DFT results

| formula | symmetry | case | method | calculated band gap [eV] |
|---|---|---|---|---|
| intermetallic YbGa2Al2 | I4/mmm | - | r2SCAN | 0.00 |
| intermetallic LaPtGa2 | - | (001)-oriented film, ~9 Å thick, indexed on the ordered crystal's axes, outermost Ga replaced by Sn | HISS | 0.00 |
| V2Ga | - | (110) film, about 11 Å thick | r2SCAN | 0.00 |
| Pt4S3Se3Te2 | Cm | - | LDA | 0.00 |